DFT results

Crystal & Theory & Remark & Result \\
\hline
vapor-phase conversion of Mo(CH2CHCHCH2)2 into MoH(CH2CHCHCH2)2(SiHCl2) via SiH2Cl2 oxidative addition & PBE0-D3(BJ)//ωB97X-D3(BJ) & the same calculation in ωB97M-V missed its lab check on transition metals' reaction enthalpies; the bond is only partly broken in the product & reaction enthalpy at 298 K -191.4 kJ/mol \\
Hf adatom at a close-packed Ni(100) step & transition-state theory on RPBE & the same calculation in r2SCAN+rVV10 missed its lab check on barriers; the adatom is metastable, as it's lower once it enters or rearranges the surface & rate per path of hopping along the step's foot (25 °C) 2.6e+06 s⁻¹; rate per path of hopping along the step's foot (100 °C) 3.9e+07 s⁻¹; rate per path of hopping along the step's foot (250 °C) 8.6e+08 s⁻¹; rate per path of hopping along the step's foot (400 °C) 4.8e+09 s⁻¹ \\